Computed values

According to RS-DDH+SOC, ZnTe (space group I4/m) has a calculated min. direct gap of 2.012 eV. In the lab, ZnTe (F-43m) shows a band gap of 2.26 eV (bulk).

At the HSE06 level, GaAl₅N₆ (space group P3m1) (-3% uniaxial strain along [0001], other dimensions held) shows a calculated min. direct gap of 4.940 eV.